Calculated properties

| crystal | symmetry | case | theory | remark | result |
|---|---|---|---|---|---|
| wurtzite AlN co-doped with Zn (4.17% of cation sites) and Ta (2.08% of cation sites) | - | fully relaxed, single Al45Zn2TaN48 SQS | DFT (LDA) | the same calculation in r2SCAN+rVV10 missed its lab check | electromechanical coupling kt² 8.4 % |
| molybdenum silicide MoSi2 | #139 | vacancy-assisted W migration, substituting for Mo, as a complex with a vacant Mo site | PBEsol on r²SCAN geometries | not checked against measurements; may not be converged with the cell's size; a structure wasn't relaxed in its final electronic state | solute-vacancy binding energy (positive if they attract) 0.03 eV |
| gas-phase reaction POCl3 + NH3 → POCl2(NH2) + HCl | - | - | transition-state theory on PBE0-D3(BJ) | not checked against measurements; the barrier from the reactants' complex may be much higher | log10 of the rate per molecule in s⁻¹ under 100 Pa of the co-reactant (200 °C) -7.5; log10 of the rate per molecule in s⁻¹ under 100 Pa of the co-reactant (300 °C) -5.7; log10 of the rate per molecule in s⁻¹ under 100 Pa of the co-reactant (400 °C) -4.5 |
| Sc-doped wurtzite GaN with Sc on 25% of cation sites | - | ε = -2% (biaxial), (0001) film, Ga36Sc12N48 SQS supercell, collective wurtzite-to-wurtzite inversion via the layered-hexagonal geometry | HSE06 on r²SCAN+rVV10 geometries | not checked against measurements | switching barrier 507.3 meV per formula unit |
| CCHCHCCHCC adsorbed on Mo(110) | - | - | r²SCAN+rVV10//rev-vdW-DF2 | the same calculation in rev-vdW-DF2 missed its lab check | formation energy (against CH4(g) and H2(g)) 6.48 eV |
| surface decomposition of SiClF2* to SiClF* + F* on the Si termination of Mo5Si3(110) | - | - | optB88-vdW//rev-vdW-DF2 | the same calculation in rev-vdW-DF2 missed its lab check | activation barrier from the adsorbed reactant 0.61 eV |
| reactant complex of the gas-phase abstraction Ir(MeCp)(chd) + H → Ir(cyclo[CH2CHCHCHCHCH])(MeCp) + H2 | - | doublet; chd: 1,3-cyclohexadiene | PBE0-D3(BJ)//ωB97X-D3(BJ) | not checked against measurements | enthalpy at 298 K relative to the separated reactants -105.4 kJ/mol |
| Ti-substituted Pca2₁ ZrO2, 12.5% of cation sites | - | (001) film, -2% biaxial strain, one Zr28Ti4O64 SQS | r²SCAN+rVV10 | not checked against measurements | mean static permittivity (at fixed strain) 27.0; static permittivity normal to the film (at fixed strain) 30.3; mean optical permittivity 5.31; static permittivity along the long axis a (at fixed strain) 23.1; static permittivity along b (at fixed strain) 27.7; static permittivity along the polar axis c (at fixed strain) 30.3 |
| reaction in water in which HO2⁻ retains its O–O bond while cleaving the Si–O bond of a SiF3-OSi(OH)3 cluster used to model SiO2 | - | plus 3 explicit H2O, etchant conc. 1 M, proceeding associatively | ωB97M-V/SMD//B3LYP-D4 | this method missed its lab check | electronic energy of the reactant complex relative to the separated reactants -92.5 kJ/mol; electronic energy of the first transition state relative to the separated reactants (Si-O forms) -88.6 kJ/mol; electronic energy of the first intermediate relative to the separated reactants (adduct) -94.1 kJ/mol; electronic energy of the second transition state relative to the separated reactants (H transfer) -91.3 kJ/mol; electronic energy of the second intermediate relative to the separated reactants (adduct) -144.6 kJ/mol; electronic energy of the third transition state relative to the separated reactants (Si-O forms) -118.9 kJ/mol |
| gaseous BH2(CF3) | - | name: (trifluoromethyl)borane | ωB97X-D3(BJ) | - | zero-point energy 0.941 eV; lowest harmonic wavenumber 122 cm-1; highest harmonic wavenumber 2762 cm-1 |
| C2H4 adsorbed on the (010) surface of ScSi with mixed Sc/Si termination (lattice parameters c < a < b) | - | - | detailed balance with unit sticking on r²SCAN+rVV10//rev-vdW-DF2 | the same calculation in rev-vdW-DF2 missed its lab check on binding energies | log10 of the desorption rate constant in s⁻¹ (200 °C) 5.3; log10 of the desorption rate constant in s⁻¹ (300 °C) 7.2; log10 of the desorption rate constant in s⁻¹ (400 °C) 8.4 |
| bond cleavage in MoO(NH)* yielding Mo(NH)* and O* on the Mo/N-terminated (001) facet of β-phase Mo2N | - | - | harmonic transition-state theory on RPBE//rev-vdW-DF2 | the program warned about an electronic state; the saddle has no imaginary mode on a rigid slab | log10 of the backward rate constant in s⁻¹ (300 °C, per site at unit coverages) 7.4 |
| an O vacancy near the interface of orthorhombic HfO2(100) on amorphous SiO2 | - | 0.7 Å into the orthorhombic HfO2 from interface 1, total charge +1, reaction: H in the O vacancy → the vacancy + H on a nearby anion | hybrid DFT (HSE06) | one path at one site in one model; not checked against measurements | forward barrier 3.10 eV; reverse barrier 0.37 eV; reaction energy (final less initial state) 2.73 eV |
| bare monoclinic-phase HfO2 (-111) substrate | - | surface Hf atom (bonded to 5 O, and to F of the adsorbate; 1.2 Å below the adsorbate-free surface's top heavy atom) beside reacted WF6 (split into F5W (on Hf and O) and F (on Hf)), adsorbate coverage of 0.76 per nm² | r²SCAN+rVV10 | other products may be lower | shortest bond length Hf-O 1.99 Å; longest bond length Hf-O 2.17 Å; bond length Hf-F (to the adsorbate) 2.34 Å |
| BaTiO3 perovskite | - | R3m, cell relaxed at zero pressure | r²SCAN+rVV10 | not checked against measurements | shortest pseudocubic lattice constant 4.005 Å; middle pseudocubic lattice constant 4.005 Å; longest pseudocubic lattice constant 4.007 Å; volume per formula unit 64.27 Å³; largest displacement from an ideal site 0.19 Å |
| single N-for-O substitution in an amorphous oxide with cation composition In:Ga:Zn = 2:1:2 | - | -1 charge state, nitride N coordinated by one Zn (1.95 Å) and three In (2.05, 2.13, 2.14 Å) | DFT (r2SCAN) | a learned potential made the glass | highest harmonic wavenumber of the defect's atoms, with the host held 694 cm-1; Bader charge of that N -1.52 e |
| amorphous SiO2/amorphous InGaZnO4 heterostructure | - | O atom (bonded to 1 H at 0.97 Å, 2 Zn at 2.05 to 2.15 Å and 1 In at 2.30 Å; bonded to the added H; 5.2 Å into the amorphous InGaZnO4 from the interface) at interstitial H (charge +1; 6.0 Å into the amorphous InGaZnO4 from the interface) in a stack | hybrid DFT (HSE06) | one small model of the interface | intrinsic-atomic-orbital (IAO) charge of O (ground state) -0.98 e |
| partially F-substituted Si(111):Cl (one Cl per top Si atom, 5.2 Cl nm⁻² exchanged for F) | - | reaction Cl(surface) + 1/2 F2(g) → F(surface) + 1/2 Cl2(g), 1.15 nm² supercell | HSE06//r²SCAN+rVV10 | r2SCAN+rVV10 missed its lab check on metals | mean reaction energy (from zero up to this coverage) -2.15 eV |
| bare W(110) | - | reaction Ru(EtCp)2 → C14H17Ru* + H* (by C-H scission; Ru(EtCp)2 = bis(ethylcyclopentadienyl)ruthenium) at a full inhibitor layer of butanethiol (bound by BuSH → C4H9* + S* + ½ H2; 2.7 per nm²), less one molecule per cell,, 1.48 nm² cell | optB88-vdW//r²SCAN+rVV10 | not checked against measurements | transition-state energy (relative to the separated reactants) -0.44 eV; activation barrier (from the adsorbed state) 1.19 eV; shift of the transition-state energy by the inhibitor (inhibited less uninhibited surface, each at its best site) 2.68 eV |
| the gas-phase dissociative electron attachment e⁻ + Al(CF3) → Al + CF3⁻ | - | - | PBE0-D3(BJ)//ωB97X-D3(BJ) | not checked against measurements | thermochemical threshold energy at 0 K 1.35 eV |
| OH-covered SiO2 (0001) surface (α-quartz model) with 9.7 silanediol-type hydroxyls per nm², counted as OH | - | etch step (*O)SiF3 + HF(g) → *OH + SiF4(g) (HF breaking the last Si-O back bond; once the site has reacted with 1 HF), 1.44 nm² supercell | r²SCAN+rVV10 | - | zero-point correction to the activation barrier (from the adsorbed state) -0.06 eV; zero-point correction to the transition-state energy (relative to the separated reactants) 0.02 eV; zero-point correction to the adsorption energy before reaction 0.09 eV; zero-point correction to the reaction energy (from the separated reactants to the separated products) 0.08 eV |
| N on O's site in amorphous In-Ga-Zn oxide (In:Ga:Zn = 2:3:1) | - | at an O site originally bonded to Ga at 1.94 Å, Ga at 2.06 Å, In at 2.23 Å, In at 2.37 Å | HSE06 (relaxed in HSE06) | a learned potential made the glass; not checked against measurements, and a related check on crystals missed; one site in one model | reaction energy of filling the O vacancy (negative if favourable) (from ½N2, charge 0 when empty and -1 when filled, Fermi level at the conduction band minimum) -0.51 eV; reaction energy of filling the O vacancy (negative if favourable) (from ½N2, charge +2 when empty and -1 when filled, Fermi level at the conduction band minimum) -0.55 eV |
| cubic diamond (C) | - | Se_C center, using elemental reference phases for the atomic chemical potentials | hybrid DFT (HSE06) | not checked against measurements | formation energy with Fermi level in mid gap 13.08 eV; most stable charge with Fermi level in mid gap 2 e; formation energy with Fermi level at valence band top (charge +2) 7.78 eV; formation energy with Fermi level at valence band top (charge +1) 10.66 eV; formation energy with Fermi level at valence band top (charge 0) 14.53 eV; formation energy with Fermi level at valence band top (charge -1) 19.66 eV |
| transfer of one H atom from adsorbed Cp to the Ru(10-11) surface to leave adsorbed cyclo[CCHCHCHCH] | - | - | RPBE//rev-vdW-DF2 | not checked against measurements | reaction energy (each species adsorbed separately) 0.04 eV |